Simulation summary

According to HSE06 ΔSCF on r²SCAN+rVV10 geometries, a C atom (bonded to 2 H, N and C) of intact adsorbed BuNH2 on dried amorphous SiO2, with strained, exposed Si and 1.4 free OH per nm² (coverage 0.69 per nm²) (remark: its lab check passed, but had no case like this; one small patch, and a learned potential made the glass; the surface is metastable, as it has a lower form) has a core-level C 1s binding energy (from the vacuum level of the adsorbate-free surface, calibrated to one measured line) of 292.58 eV.
According to PBEsol ΔSCF on r²SCAN+rVV10 geometries, a C atom (in C6H5S; bonded to 2 C and S, and to Ru of the surface) of reacted PhSH (split into C6H5S (on O and Ru) and H (on Ru)) on Ru(0001), with a quarter layer of O in hcp hollows (2×2) (coverage 0.99 per nm²) (remark: its lab check passed, but had no case like this; other products may be lower) has a core-level C 1s binding energy (from the Fermi level, calibrated to one measured line) of 284.39 eV.
At the r²SCAN ΔSCF on r²SCAN+rVV10 geometries level, a C atom (bonded to 3 H and O) of intact adsorbed SiMe3(OMe) on hydroxylated monoclinic HfO2(-111), with 2.3 terminal OH and 2.3 bridging OH per nm² (coverage 0.76 per nm²) (remark: its lab check passed, but had no case like this; at best metastable, as a reacted form is lower) shows a core-level C 1s binding energy (from the vacuum level of the adsorbate-free surface, calibrated to one measured line) of 291.83 eV.
According to r²SCAN ΔSCF on r²SCAN+rVV10 geometries, a C atom (bonded to 3 H and C) of intact adsorbed acetic acid on bare Mo(110) surface (θ = 0.89 nm⁻²) has a core-level C 1s binding energy (from the Fermi level, calibrated to one measured line) of 285.10 eV.
According to HSE06 ΔSCF on r²SCAN+rVV10 geometries, a C atom (bonded to O and 2 C; C-O 1.27 Å, C-C 1.39 to 1.54 Å) of intact adsorbed hexafluoroacetylacetone (enol) on a-Al2O3 (7.2 OH/nm²) (θ = 0.90 nm⁻²) (remark: its lab check passed, but had no case like this; one small patch, and a learned potential made the glass; the surface is metastable, as it has a lower form; less sure, as electrons probably drifted into a level that the hole pulls down) has a core-level C 1s binding energy (from the vacuum level of the adsorbate-free surface, calibrated to one measured line) of 293.69 eV.
According to r²SCAN ΔSCF on r²SCAN+rVV10 geometries, a C atom (in C2H6Al; bonded to 3 H and Al, and to Rh of the surface) of reacted AlHMe2 (split into C2H6Al (on Rh) and H (on Rh)) on bare Rh(111) surface (θ = 1.01 nm⁻²) (remark: its lab check passed, but had no case like this; other products may be lower) has a core-level C 1s binding energy (from the Fermi level, calibrated to one measured line) of 283.46 eV.
According to PBEsol ΔSCF on r²SCAN+rVV10 geometries, a C atom (in C6H6N; bonded to H and 2 C; one of 5 alike) of the adsorbed product of the step OH* + aniline → NHPh* + H2O on hydroxylated MgO(111), with 13.1 bridging OH per nm² (coverage 1.09 per nm²) (remark: the product may have lower forms) has a core-level C 1s binding energy (from the vacuum level of the adsorbate-free surface, calibrated to one measured line) of 287.11 eV.
At the PBEsol ΔSCF on r²SCAN+rVV10 geometries level, a C atom (in C4H12NSi; bonded to 3 H and Si; one of 2 alike) of reacted SiMe3(NMe2) (split into C4H12NSi (on Ir and O) and CH3 (on O)) on Ir(111) slab with a p(2×2) array of O adatoms in threefold fcc positions (¼ monolayer) (θ = 0.98 nm⁻²) (remark: its lab check passed, but had no case like this; other products may be lower; the hole is probably overscreened in this small cell) shows a core-level C 1s binding energy (from the Fermi level, calibrated to one measured line) of 284.19 eV.